Calculated properties

r2SCAN+rVV10 run on Y5LaSb6 (C2/m), (1 0 -1)-oriented surface, outermost layer Y5LaSb6, subsurface Y5LaSb6 finished: outward shift δz of outer Sb atoms with respect to mid-slab = 0.10 Å, outward shift δz of outer Y atoms with respect to mid-slab = -0.15 Å, outward shift δz of outer La atoms with respect to mid-slab = 0.03 Å
DFT (r2SCAN) run on GaSc3O6 (R-3), (14-50)-oriented surface, outermost layer O, subsurface Sc3O5 finished: outward shift δz of outer O atoms with respect to mid-slab = -0.06 Å
DFT (r2SCAN) run on ScS (scandium monosulfide) (P63/mmc), (10-11)-oriented surface, outermost layer a half layer of S, subsurface S and Sc finished: outward shift δz of outer S atoms with respect to mid-slab = 0.04 Å
DFT (r2SCAN) run on AlY2 (Pnma), (1 0 0)-oriented surface, outermost layer Y, subsurface Y and Al finished: outward shift δz of outer Y atoms with respect to mid-slab = -0.17 Å
DFT (r2SCAN) run on SnBaO2 (P21/c), (0 1 0)-oriented surface, outermost layer BaSnO, subsurface O finished: outward shift δz of outer Sn atoms with respect to mid-slab = 0.08 Å, outward shift δz of outer O atoms with respect to mid-slab = -0.21 Å, outward shift δz of outer Ba atoms with respect to mid-slab = -0.01 Å
DFT (r2SCAN) run on NiCoSi4 (P4/mmm), (1 0 0)-oriented surface, outermost layer a half layer of NiSi2, subsurface CoSi2 finished: outward shift δz of outer Ni atoms with respect to mid-slab = -0.06 Å, outward shift δz of outer Si atoms with respect to mid-slab = -0.14 Å
r2SCAN+U+rVV10 run on Mo6NaCl13 (P-1), (1 0 0)-oriented surface, outermost layer Na, subsurface Cl finished: outward shift δz of outer Na atoms with respect to mid-slab = -0.69 Å
DFT (r2SCAN) run on V12O29 (C2/m), (4 0 1)-oriented surface, outermost layer O (out of VO), subsurface O, V (out of VO) and O finished: outward shift δz of outer O atoms with respect to mid-slab = 0.14 Å
DFT (r2SCAN) run on Zr3Zn (Pm-3n), (110) surface, ending in half a plane of Zn over Zr finished: outward shift δz of outer Zn atoms with respect to mid-slab = -0.31 Å
DFT (r2SCAN) run on RhTiSi (Pnma), (1 0 1)-oriented surface, outermost layer TiSi, subsurface Ti finished: outward shift δz of outer Ti atoms with respect to mid-slab = -0.20 Å, outward shift δz of outer Si atoms with respect to mid-slab = 0.09 Å
DFT (r2SCAN) run on CrN (chromium nitride) (Immm), (0 1 1)-oriented surface, outermost layer a half layer of N, subsurface Cr finished: outward shift δz of outer N atoms with respect to mid-slab = -0.23 Å
DFT (r2SCAN) run on K3GeO3NH2 (P-1), (0 0 1)-oriented surface, outermost layer K, subsurface K and O finished: outward shift δz of outer K atoms with respect to mid-slab = -0.25 Å